{"formula": "SnHfS₄(110) surface", "sg": "Imma", "case": "10.3-Å-thick slab", "xc": "GGA-PBE", "EA [eV]": 5.08}
{"formula": "AlGaAsSb", "sg": "Pm", "xc": "GGA-PBE", "compression modulus [GPa]": 55}
{"formula": "Al₄CuPt(101) surface", "sg": "P4/mmm", "case": "13.4-Å-thick slab", "xc": "LDA", "theoretical Eg [eV]": 0.00}
{"formula": "InGa3P2As2", "sg": "Cm", "case": "(010) surface, 10.0 Å film", "xc": "PBE+D3(BJ)", "theoretical min. direct gap [eV]": 1.154}
{"formula": "BiNaSSe", "sg": "R3m", "case": "neutral vacancy on the sodium sublattice (V_Na), 28-atom simulation cell", "xc": "GGA-PBEsol", "mean radial displacement of the defect's first coordination shell (positive outward) [Å]": 0.055, "displacement d_max of the most displaced host atom [Å]": 0.090}
{"formula": "In4Sb3As", "sg": "P-43m", "xc": "WC", "remark": "doubtful", "maximum zone-centre vibrational frequency of the computational cell [cm⁻¹]": 193.0}
{"formula": "WMoS2Te2", "sg": "P-6m2", "case": "neutral S-on-W antisite, 24-atom cell", "xc": "SCAN", "theoretical E_gap (HOMO-LUMO) [eV]": 0.000}
{"formula": "Nb₂TiHf₃N₆(100) surface", "sg": "C2/m", "case": "20.0-Å-thick slab", "xc": "PET-OMAD-S (machine-learned potential)", "E_surf [J m-2]": 1.20}
{"formula": "VTiS₄", "sg": "P-3m1", "case": "neutral vacancy on the titanium sublattice (v_Ti), -2.4% biaxial strain in the (0001) plane, 24-atom supercell", "xc": "PBE+D3(BJ)", "mean radial displacement of the defect's first coordination shell (positive outward) [Å]": -0.051, "displacement d_max of the most displaced host atom [Å]": 0.052}
{"formula": "SnTiS₄", "sg": "P2/m", "case": "nanosheet, 2-layer slab", "xc": "rev-vdW-DF2", "energy of cleavage [J m-2]": 0.42}
{"formula": "CdCl2-type CoCl₂", "sg": "R-3m", "case": "nanosheet, 1L", "xc": "LDA", "maximum spin magnetic moment on a single atom [μB]": 2.452}
{"formula": "Zn₃Cd₂MgO₆", "sg": "Cm", "xc": "SevenNet-l3i5 (machine-learned potential)", "aggregate shear-wave velocity VS [km/s]": 2.340, "θD from the mean sound velocity [K]": 327.6}
{"formula": "SnSi₂", "sg": "C2/m", "xc": "GGA-PBE", "a [Å]": 13.63, "b [Å]": 4.136, "c [Å]": 5.871, "density ρ [g/cm³]": 3.876, "average nearest-neighbor distance [Å]": 2.444, "lattice parameter β (conventional cell) [deg]": 115.1}
{"formula": "Pt₃IrGe₂Si₂", "sg": "Pm", "case": "arsenic substitutional on germanium (As_Ge) (next to 2 Ge, 1 Ir and 5 Pt), 12.5% As doping", "xc": "GGA-PBE", "a [Å]": 5.631, "b [Å]": 3.665, "c [Å]": 6.152, "average nearest-neighbor distance at the 8-coordinate dopant site [Å]": 2.715, "volumetric strain based on volume per atom [%]": 0.423}
{"formula": "SnMg₄SiO₈", "sg": "F-43m", "case": "neutral oxygen interstitial (Oᵢ), 28-site supercell, all Δμ = 0 relative to the elemental phases", "xc": "GGA-PBE", "formation energy [eV]": 1.59}
{"formula": "Y2Sc3In3N8", "sg": "Cmm2", "xc": "LDA", "remark": "doubtful", "hole effective mass (harmonic mean over directions) [mₑ]": 0.484}
{"formula": "SmScCo4", "sg": "F-43m", "xc": "MACE-MPA-0 (machine-learned potential)", "compression modulus [GPa]": 118}
{"formula": "AuNa₂(100) surface", "sg": "I4/mcm", "case": "14.8-Å-thick slab", "xc": "r²SCAN+SOC", "remark": "doubtful: it includes the strain energy of another functional's geometry", "E_surf [J m-2]": 0.41}
{"formula": "Sb₂OS₂", "sg": "P4/nmm", "case": "nanosheet, 2-layer slab", "xc": "MACE-MPA-0+D3(BJ) (machine-learned potential)", "energy of cleavage [J m-2]": 0.67}
{"formula": "RhCo", "sg": "P-6m2", "case": "(11-20) surface, 7.9 Å film", "xc": "vdW-DF-cx", "remark": "doubtful: it includes the strain energy of another functional's geometry", "E_surf [J m-2]": 3.09}
{"formula": "WHfO4", "sg": "P-421m", "xc": "LDA", "density of electronic states g(E) within roughly 0.4 eV on either side of the Fermi level [states/eV per atom]": 0.379}
{"formula": "Hf3ZrO8", "sg": "I-42m", "case": "neutral O vacancy (next to 1 Hf and 1 Zr), 24-atom cell", "xc": "GGA-PBE", "displacement d_max of the most displaced host atom [Å]": 0.091}
{"formula": "GeBi₂Te₄", "case": "titanium substitutional on bismuth (Ti_Bi) (site 2 of 2) in a sheet, 1 in every 8 substituted", "xc": "GGA-PBEsol", "maximum spin magnetic moment on a single atom [μB]": 0.610}
{"formula": "Y2TaNbO8", "sg": "C2", "xc": "HSE06@PBE", "theoretical maximum bandgap in the neighbourhood of the Fermi energy [eV]": 5.644, "theoretical E_gap (HOMO-LUMO) [eV]": 5.644}
{"formula": "Ga₂CS(11-20) surface", "sg": "R3m", "case": "8.8-Å-thick slab", "xc": "GGA-PBEsol", "E_vac − E_VBM [eV]": 5.01}
{"formula": "W₂TaN₃(10-10) surface", "sg": "P-62c", "case": "8.7-Å-thick slab", "xc": "GGA-PBE", "density of electronic states g(E) within roughly 0.2 eV on either side of the Fermi level [states/eV per atom]": 0.516}
{"formula": "GeSb₂S₄", "case": "nanosheet", "xc": "PBE0@PBE", "remark": "doubtful", "E_vac − E_VBM [eV]": 6.61}
{"formula": "Li2SrNb2O7", "sg": "Cmcm", "case": "neutral O vacancy (site 2 of 4), 24-atom cell, from the pure elements", "xc": "GGA-PBE", "formation energy [eV]": 5.47}
{"formula": "M'-type TaYO₄(010) surface", "case": "11.1-Å-thick slab", "xc": "GGA-PBE", "average nearest-neighbor distance [Å]": 1.971, "distance between the top and bottom atomic planes of the slab [Å]": 10.12, "smallest interatomic separation [Å]": 1.856}
{"formula": "β-Si₃N₄", "case": "neutral silicon interstitial (Siᵢ), silicon-rich, 28 atoms/cell", "xc": "r²SCAN+rVV10", "remark": "doubtful: it includes the strain energy of another functional's geometry", "formation energy [eV]": 6.67}
{"formula": "ZrHfN₂Cl₂", "case": "neutral vacancy on the nitrogen sublattice (V_N) (next to 3 Hf and 1 Zr) in a sheet, 24-atom simulation cell", "xc": "HSEsol", "remark": "doubtful", "net spin magnetization integrated over the cell [μB]": 0.500, "maximum spin magnetic moment on a single atom [μB]": 0.054}
{"formula": "PbAu₂BaO₄", "sg": "C2/m", "xc": "SevenNet-l3i5 (machine-learned potential)", "E_form [eV per atom]": -1.08}